Calculated properties

Within r2SCAN meta-GGA, sulvanite Cu$_{3}$NbS$_{4}$ is found to have an electron polaron coupling constant α of 0.143, a polaronic binding energy of a conduction electron of 7.4 meV, a m*$_{pol}$ (electron) of 1.3 m0, a Fröhlich electron-phonon coupling parameter for holes of 0.123, a hole polaron binding energy of 6.4 meV and a hole polaron effective mass of 0.95 m0.
half-Heusler NbIrGe (F-43m) was studied in r2SCAN meta-GGA, where its electron polaron coupling constant α equals 0.180, its polaronic binding energy of a conduction electron equals 5.9 meV, its m*$_{pol}$ (electron) equals 0.26 m0, its Fröhlich electron-phonon coupling parameter for holes equals 0.291, its hole polaron binding energy equals 9.6 meV and its hole polaron effective mass equals 0.76 m0.